First-principles data

compound & space group & case & measured & method & remark & top zone-centre optical mode [cm^-1] \\
\hline
trigonal InB$_3$N$_4$ & P3m1 & - & - & DFT (PBEsol) & without LO-TO splitting & 1184 \\
rhombohedral ordered Ge$_{0.2}$Si$_{0.8}$C & R3m & - & - & PET-OMAD-S (machine-learned potential) & without LO-TO splitting & 897 \\
cubic SrSi$_2$ & - & +2.25% biaxial strain in the (001) plane, other dimensions held & - & DFT (PBEsol) & without LO-TO splitting & 393 \\
GeSiO4 & Cmmm & on the lattice of TiSiO4 & - & DFT (PBEsol) & without LO-TO splitting & 806 \\
1T-PtTe$_2$ & - & - & - & rev-vdW-DF2 & without LO-TO splitting & 165 \\
3C-GeC & - & -2.25% biaxial strain in the (110) plane & - & DFT (PBEsol) & without LO-TO splitting & 700 \\
orthorhombic ordered W$_{0.5}$Mo$_{0.5}$O$_3$ & Amm2 & - & - & CHGNet 0.3.0 (machine-learned potential) & without LO-TO splitting & 869 \\
rhombohedral ordered Ge$_{0.5}$Si$_{5.5}$C & R3m & - & - & PET-OMat-S (machine-learned potential) & without LO-TO splitting & 728 \\
tetragonal SnSb$_2$S$_2$Te$_2$ & I$\bar{4}$m2 & - & - & PET-MAD-S 1.6 (machine-learned potential) & without LO-TO splitting & 224 \\
hexagonal BiIn$_2$ & P6/mmm & - & - & DFT (PBE) & without LO-TO splitting & 87 \\
rhombohedral ordered Sc$_{0.5}$In$_{0.5}$N & R$\bar{3}$m & - & - & DFT (PBE) & without LO-TO splitting & 593 \\
trigonal ordered Cd$_{0.5}$Hg$_{0.5}$S$_{0.5}$Se$_{0.5}$ & P3m1 & -3% biaxial strain in the (0001) plane, other dimensions held & - & DFT (PBEsol) & without LO-TO splitting & 284 \\
hexagonal NbLiO$_2$ & P6$_3$/mmc & +1% biaxial strain in the (0001) plane, other dimensions held & - & DFT (PBE) & without LO-TO splitting & 672 \\
PdPtGeSi & Pmn21 & - & - & PET-OMat-S (machine-learned potential) & without LO-TO splitting & 377 \\
tetragonal ordered Zn$_2$Sn$_{0.5}$Si$_{0.5}$O$_4$ & I$\bar{4}$ & - & - & rigid-ion Morse (force field) & without LO-TO splitting & 846 \\
trigonal Se & P3$_1$21 & - & highest zone-centre phonon = 237 cm⁻¹ (trigonal selenium, single crystal, A1, Raman) & DFT-LDA & without LO-TO splitting & 198 \\
rhombohedral NaAsSeTe & R3m & on the lattice of NaSbSeTe & - & DFT (PBEsol) & without LO-TO splitting & 182 \\
tetragonal Al$_6$WNb & P4/mmm & - & - & DFT (PBEsol) & without LO-TO splitting & 371 \\
AlGaP2 & P-4m2 & - & - & rSCAN & without LO-TO splitting & 439 \\
orthorhombic Ti$_3$NbO$_8$ & Pmm2 & - & - & MACE-MPA-0 (machine-learned potential) & without LO-TO splitting & 799 \\
cubic AlAgLi$_2$ & F$\bar{4}$3m & on the lattice of Li2AgSn & - & DFT (PBEsol) & without LO-TO splitting & 352 \\
cubic SnC$_7$ & P$\bar{4}$3m & - & - & GFN1-xTB (tight binding) & without LO-TO splitting & 1262 \\
LiPF6 & R-3 & - & - & DFT (PBE) & without LO-TO splitting & 771 \\
zinc-blende AlP & - & +3.6% uniaxial strain along [110] & unstrained AlP (sphalerite, F-43m): zone-centre TO phonon = 439 cm⁻¹ (298 K) & PET-OMat-S+D3(BJ) (machine-learned potential) & without LO-TO splitting & 440 \\